* Zn/Ge(111) interface: DFT-r2SCAN interfacial energy 0.584 J/m^2
* NbSi2 on BAs(001): DFT-r2SCAN interfacial energy 1.40 J/m^2
* Sb/ZnSe(110) interface: DFT-r2SCAN interfacial energy 0.627 J/m^2
* Sr5Si3/Ge(110) interface: DFT-r2SCAN interfacial energy -0.131 J/m^2
* VSi2 on CdSe(0001): DFT-r2SCAN interfacial energy 1.47 J/m^2
* HfSi2/InAlAs2(001) interface: DFT-r2SCAN interfacial energy 0.103 J/m^2
* Sc on AlGaSb2(001): DFT-r2SCAN interfacial energy -1.61 J/m^2
* NbSi2 on InAlP2(001): DFT-r2SCAN interfacial energy 1.28 J/m^2